First-principles data

The reaction MoO2Cl2 → MoO2Cl* + Cl* at a full inhibitor layer of hexafluoroacetylacetone (enol) (bound by Hhfac → C5HO2F6* + ½ H2; 2.8 per nm²) on bare TiN(100) slab (supercell area of 1.78 nm²) was studied in r2SCAN+rVV10 (remark: an unconfirmed saddle), where its Bader partial charge on the reacting Ti atom in the transition-state structure equals 1.98 e, its Bader partial charge on the reacting Mo atom in the transition-state structure equals 2.34 e and its Bader partial charge on the reacting Cl atom in the transition-state structure equals -0.60 e.